Computed values

Task: estimate the PW91+SOC result for WC-type VN.
Answer: average v_F 2.389 10⁵ m/s

Task: estimate the GGA-PBE result for AuSbSn2 in P-3m1, no. 164 (remark: doubtful).
Answer: average v_F 9.757 10⁵ m/s